Computed values

At the BEEF-vdW level, orthorhombic Ga$_2$InAgLa (space group Imm2) (on the lattice of LaCuInGa2) shows a N(E) within ~0.2 eV of E$_F$ of 0.354 states/eV per atom.